## bare W(110) slab, reaction [C4H10O3P]H* + Hf(MeCp)2Me(OMe) → [C4H10O3P]Hf(MeCp)2(OMe)* + CH4 (Hf(MeCp)2Me(OMe) = methoxo(methyl)bis(methylcyclopentadienyl)hafnium) at a full inhibitor layer of butylphosphonic acid (bound by BuPO3H2 → PC4H10O3* + ½ H2; 5.4 per nm²), less one molecule per cell,, surface cell area 1.48 nm²
r2SCAN+rVV10 results
remark: the reference layer relaxed to a lower form
d(H–C) of the reacting pair at the TS: 1.38 Å
d(Hf–O) of the reacting pair at the TS: 5.10 Å
d(O–H) of the reacting pair at the TS: 1.25 Å
d(Hf–C) of the reacting pair at the TS: 2.49 Å

## amorphous Si3N4 with 4.3 NH2 and 4.3 NH per nm², reaction N-H* + Ru(EtCp)2 → N-Ru(EtCp)* + EtCpH (Ru(EtCp)2 = bis(ethylcyclopentadienyl)ruthenium) at a full inhibitor layer of butylamine (bound by BuNH2 → C4H11N*; 1.7 per nm²), 1.16 nm² cell
r2SCAN+rVV10 results
remark: an unconfirmed saddle; one patch of a glass that a learned potential made; the slab has a lower form
d(H–C) of the reacting pair at the TS: 1.31 Å
d(Ru–N) of the reacting pair at the TS: 2.07 Å
d(N–H) of the reacting pair at the TS: 1.42 Å
shortest of the 5 reacting Ru–C distances at the transition state: 2.17 Å
longest reacting Ru–C distance at the TS (of 5): 3.17 Å

## a-HfO₂ with an OH site density of 6.7 sites/nm², reaction O-H* + Hf(MeCp)2Me(OMe) → O-Hf(MeCp)2(OMe)* + CH4 (Hf(MeCp)2Me(OMe) = methoxo(methyl)bis(methylcyclopentadienyl)hafnium) at a full inhibitor layer of acetic acid (bound by AcOH + OH* → C2H3O2* + H2O; 6.7 per nm²), less one molecule per cell,, surface cell area 1.19 nm²
r2SCAN+rVV10 results
remark: a spectator ligand has slipped on or left its metal; a surface atom is drawn up, over an unknown barrier; an unconfirmed saddle; one patch of a glass that a learned potential made
d(H–C) of the reacting pair at the TS: 1.56 Å
d(Hf–O) of the reacting pair at the TS: 2.14 Å
d(O–H) of the reacting pair at the TS: 1.09 Å
d(Hf–C) of the reacting pair at the TS: 2.56 Å

## a-SiO₂ with an OH site density of 4.1 sites/nm², reaction O-H* + Ru(PhEt)(Et-chd) → O-Ru(PhEt)(Et-chd·H)* (Ru(PhEt)(Et-chd) = (1-ethyl-1,4-cyclohexadiene)(ethylbenzene)ruthenium) at a full inhibitor layer of acetic acid (bound by AcOH + OH* → C2H3O2* + H2O; 3.4 per nm²), surface cell area 1.45 nm²
r2SCAN+rVV10 results
remark: a spectator ligand has slipped on or left its metal; an unconfirmed saddle; one patch of a glass that a learned potential made; the slab has a lower form
d(H–C) of the reacting pair at the TS: 1.46 Å
d(Ru–O) of the reacting pair at the TS: 2.72 Å
d(O–H) of the reacting pair at the TS: 1.33 Å
d(Ru–C) of the reacting pair at the TS: 2.24 Å

## a-Al₂O₃ with an OH site density of 7.2 sites/nm², reaction O-H* + AlMe2(OiPr) → O-AlMe(OiPr)* + CH4 (AlMe2(OiPr) = isopropoxodimethylaluminium) at a full inhibitor layer of bis(dimethylamino)dimethylsilane (bound by SiMe2(NMe2)2 + H* → SiC4H12N* + C2H7N; 1.8 per nm²), less one molecule per cell,, surface cell area 1.11 nm²
r2SCAN+rVV10 results
remark: one patch of a glass that a learned potential made; the slab has a lower form
d(H–C) of the reacting pair at the TS: 1.40 Å
d(Al–O) of the reacting pair at the TS: 1.76 Å
shortest of the 3 reacting O–H distances at the transition state: 0.99 Å
longest reacting O–H distance at the TS (of 3): 1.75 Å
d(Al–C) of the reacting pair at the TS: 2.11 Å

## bare Ru(0001), reaction [C2H4S2]H* + Ru(EtCp)2 → [C2H4S2]Ru(EtCp)* + EtCpH (Ru(EtCp)2 = bis(ethylcyclopentadienyl)ruthenium) at a full inhibitor layer of 1,2-ethanedithiol (bound by ethanedithiol → C2H5S2* + ½ H2; 3.2 per nm²), 1.57 nm² cell
r2SCAN+rVV10 results
d(H–C) of the reacting pair at the TS: 1.47 Å
d(Ru–S) of the reacting pair at the TS: 2.34 Å
d(S–H) of the reacting pair at the TS: 1.56 Å
shortest of the 5 reacting Ru–C distances at the transition state: 2.16 Å
longest reacting Ru–C distance at the TS (of 5): 3.11 Å

## hydroxylated (-111) surface of monoclinic ZrO₂, with 4.5 bridging OH groups per nm², reaction O-H* + Ru(tmm)(CO)3 → O-Ru(CO)3(tmm·H)* (Ru(tmm)(CO)3 = tricarbonyl(trimethylenemethane)ruthenium) at a full inhibitor layer of 3-hexyne (bound by hexyne + H* → C6H11*; 3.0 per nm²), less one molecule per cell,, surface cell area 1.33 nm²
r2SCAN+rVV10 results
remark: the reference layer relaxed to a lower form
d(H–C) of the reacting pair at the TS: 1.20 Å
d(Ru–O) of the reacting pair at the TS: 2.99 Å
d(O–H) of the reacting pair at the TS: 1.55 Å
d(Ru–C) of the reacting pair at the TS: 2.62 Å

## a-TiO₂ with an OH site density of 4.1 sites/nm², reaction O-H* + Ru(EtCp)2 → O-Ru(EtCp)* + EtCpH (Ru(EtCp)2 = bis(ethylcyclopentadienyl)ruthenium) at a full inhibitor layer of butanethiol (bound by BuSH + OH* → C4H9S* + H2O; 2.7 per nm²), less one molecule per cell,, surface cell area 1.46 nm²
r2SCAN+rVV10 results
remark: one patch of a glass that a learned potential made
d(H–C) of the reacting pair at the TS: 1.58 Å
d(Ru–O) of the reacting pair at the TS: 2.26 Å
d(O–H) of the reacting pair at the TS: 1.11 Å
shortest of the 5 reacting Ru–C distances at the transition state: 2.11 Å
longest reacting Ru–C distance at the TS (of 5): 2.98 Å

## Cu2O(100) with 5.6 bridging OH per nm² (a model of copper's native oxide), reaction O-H* + Ru(tmm)(CO)3 → O-Ru(CO)3(tmm·H)* (Ru(tmm)(CO)3 = tricarbonyl(trimethylenemethane)ruthenium) at a full inhibitor layer of bis(dimethylamino)dimethylsilane (bound by SiMe2(NMe2)2 + H* → SiC4H12N* + C2H7N; 1.4 per nm²), less one molecule per cell,, 1.43 nm² cell
r2SCAN+rVV10 results
d(H–C) of the reacting pair at the TS: 1.41 Å
d(Ru–O) of the reacting pair at the TS: 2.19 Å
d(O–H) of the reacting pair at the TS: 1.20 Å
d(Ru–C) of the reacting pair at the TS: 3.29 Å

## amorphous Ta2O5 with 4.7 OH per nm², reaction O-H* + Ru(tmm)(CO)3 → O-Ru(CO)3(tmm·H)* (Ru(tmm)(CO)3 = tricarbonyl(trimethylenemethane)ruthenium) at a full inhibitor layer of acetylacetone (enol) (bound by Hacac + OH* → C5H7O2* + H2O; 3.1 per nm²), 1.27 nm² cell
r2SCAN+rVV10 results
remark: one patch of a glass that a learned potential made; the slab has a lower form
d(H–C) of the reacting pair at the TS: 1.21 Å
d(Ru–O) of the reacting pair at the TS: 2.97 Å
d(O–H) of the reacting pair at the TS: 1.60 Å
d(Ru–C) of the reacting pair at the TS: 2.47 Å